Task: estimate the EAM (force field) result for Ag₂Al₅Cu [Cmmm] (remark: without LO-TO splitting).
Answer: highest optical phonon frequency at Γ 300 cm^-1

Q: What does PET-OMat-S (machine-learned potential) give for SrCaNi2Al6 [Amm2] (remark: without LO-TO splitting)?
A: The highest optical phonon frequency at Γ is 317 cm^-1.

Q: What does DFT (PBEsol) give for Co₃MnRu₂ [C2/m] (remark: doubtful; without LO-TO splitting)?
A: The highest optical phonon frequency at Γ is 292 cm^-1.

Q: What does PET-MAD-S 1.6 (machine-learned potential) give for NaAg2AlF6 [Fm-3m] (remark: without LO-TO splitting)?
A: The highest optical phonon frequency at Γ is 620 cm^-1.